Simulation summary

We ran r2SCAN + SOC on holes in Al4TiO8 in #12 (remark: The holes are so heavy that they may hop rather than move in bands, which the calculation assumes) and found that its peak relaxation-time-normalized power factor at room temperature is 11 ×10¹⁰ W/(m K² s), its peak relaxation-time-normalized power factor at 600 K is 19 ×10¹⁰ W/(m K² s) and its peak relaxation-time-normalized power factor at 900 K is 25 ×10¹⁰ W/(m K² s). When negative charge carriers (e⁻) in defect chalcopyrite zinc selenogallate is calculated with r2SCAN + SOC, the (S²σ/τ)_max at room temperature subject to abs(S) ≥ 100 μV/K is 1.6 ×10¹⁰ W/(m K² s) and the (S²σ/τ)_max at T = 600 K subject to abs(S) ≥ 100 μV/K is 4.5 ×10¹⁰ W/(m K² s). When holes in Mg2Ga2Se2S3 in P-3m1 is calculated with HSE06 + SOC, the peak relaxation-time-normalized power factor at room temperature is 9.6 ×10¹⁰ W/(m K² s), the peak relaxation-time-normalized power factor at 600 K is 19 ×10¹⁰ W/(m K² s) and the peak relaxation-time-normalized power factor at 900 K is 30 ×10¹⁰ W/(m K² s). We ran r2SCAN + SOC on negative charge carriers (e⁻) in tripotassium hydrogen diselenate in #15 and found that its peak relaxation-time-normalized power factor at room temperature is 3.1 ×10¹⁰ W/(m K² s), its peak relaxation-time-normalized power factor at 600 K is 8.7 ×10¹⁰ W/(m K² s) and its peak relaxation-time-normalized power factor at 900 K is 15 ×10¹⁰ W/(m K² s). We ran HSE06 + SOC on holes in Na2SO4 in Cmcm and found that its peak relaxation-time-normalized power factor at room temperature is 7.3 ×10¹⁰ W/(m K² s), its peak relaxation-time-normalized power factor at 600 K is 15 ×10¹⁰ W/(m K² s) and its peak relaxation-time-normalized power factor at 900 K is 18 ×10¹⁰ W/(m K² s). When negative charge carriers (e⁻) in RbPbPS4 in #19 is calculated with r2SCAN + SOC, the peak relaxation-time-normalized power factor at room temperature is 7.0 ×10¹⁰ W/(m K² s), the peak relaxation-time-normalized power factor at 600 K is 15 ×10¹⁰ W/(m K² s) and the peak relaxation-time-normalized power factor at 900 K is 22 ×10¹⁰ W/(m K² s). We ran r2SCAN + SOC on electrons in Ba2Ta2O7 in Cmcm and found that its peak relaxation-time-normalized power factor at room temperature is 5.6 ×10¹⁰ W/(m K² s), its peak relaxation-time-normalized power factor at 600 K is 16 ×10¹⁰ W/(m K² s) and its peak relaxation-time-normalized power factor at 900 K is 26 ×10¹⁰ W/(m K² s). When negative charge carriers (e⁻) in Rb4Mg3H10 in #64 is calculated with r2SCAN + SOC, the (S²σ/τ)_max at room temperature subject to abs(S) ≥ 100 μV/K is 7.1 ×10¹⁰ W/(m K² s). When negative charge carriers (e⁻) in TiSnO4 in #65 is calculated with HSE06 + SOC, the peak relaxation-time-normalized power factor at room temperature is 3.2 ×10¹⁰ W/(m K² s), the peak relaxation-time-normalized power factor at 600 K is 8.6 ×10¹⁰ W/(m K² s) and the peak relaxation-time-normalized power factor at 900 K is 15 ×10¹⁰ W/(m K² s). We ran r2SCAN + SOC on holes in Zn3TeS2 in #9 and found that its (S²σ/τ)_max at room temperature subject to abs(S) ≥ 100 μV/K is 6.3 ×10¹⁰ W/(m K² s). We ran r2SCAN + SOC on negative charge carriers (e⁻) in cubic rubidium hexafluorotitanate(IV) (remark: The electrons are so heavy that they may hop rather than move in bands, which the calculation assumes) and found that its peak relaxation-time-normalized power factor at room temperature is 4.4 ×10¹⁰ W/(m K² s), its peak relaxation-time-normalized power factor at 600 K is 2.8 ×10¹⁰ W/(m K² s) and its peak relaxation-time-normalized power factor at 900 K is 1.9 ×10¹⁰ W/(m K² s). We ran HSE06 + SOC on holes in orthorhombic perovskite sodium magnesium hydride and found that its peak relaxation-time-normalized power factor at room temperature is 14 ×10¹⁰ W/(m K² s), its peak relaxation-time-normalized power factor at 600 K is 38 ×10¹⁰ W/(m K² s) and its peak relaxation-time-normalized power factor at 900 K is 60 ×10¹⁰ W/(m K² s). When negative charge carriers (e⁻) in Ca2ZnSi2O7 in #113 is calculated with HSE06 + SOC, the peak relaxation-time-normalized power factor at room temperature is 2.9 ×10¹⁰ W/(m K² s), the peak relaxation-time-normalized power factor at 600 K is 7.8 ×10¹⁰ W/(m K² s) and the peak relaxation-time-normalized power factor at 900 K is 14 ×10¹⁰ W/(m K² s). When negative charge carriers (e⁻) in Cu2HgGeTe3S in #8 is calculated with HSE06 + SOC, the (S²σ/τ)_max at room temperature subject to abs(S) ≥ 100 μV/K is 1.8 ×10¹⁰ W/(m K² s), the (S²σ/τ)_max at T = 600 K subject to abs(S) ≥ 100 μV/K is 7.2 ×10¹⁰ W/(m K² s) and the (S²σ/τ)_max at T = 900 K subject to abs(S) ≥ 100 μV/K is 17 ×10¹⁰ W/(m K² s). When negative charge carriers (e⁻) in ST12 germanium is calculated with HSE06 + SOC, the (S²σ/τ)_max at room temperature subject to abs(S) ≥ 100 μV/K is 5.3 ×10¹⁰ W/(m K² s) and the (S²σ/τ)_max at T = 600 K subject to abs(S) ≥ 100 μV/K is 99 ×10¹⁰ W/(m K² s). We ran r2SCAN + SOC on negative charge carriers (e⁻) in cadmium telluromolybdate in #113 and found that its peak relaxation-time-normalized power factor at room temperature is 25 ×10¹⁰ W/(m K² s), its peak relaxation-time-normalized power factor at 600 K is 47 ×10¹⁰ W/(m K² s) and its peak relaxation-time-normalized power factor at 900 K is 56 ×10¹⁰ W/(m K² s).